DFT-HSE06 gives BaZrTeO₆ (space group P312) a computed direct band gap of 4.38 eV.

r²SCAN with the RPA's correction predicts that a neutral vacancy on the Ta sublattice in Ta₄C₂N (space group R3̄m) has a vacancy formation energy for the most electropositive element with RPA correction of 1.91 eV.

DFT-r2SCAN predicts that Ba₂BiInS₅ (space group Cmc2₁) has a bulk modulus K of 43 GPa.

DFT-r2SCAN gives a neutral vacancy on the Ga sublattice in YRuGa₃ (space group Pm3̄m) (Ga-rich chemical potentials) an energy of formation of 1.35 eV.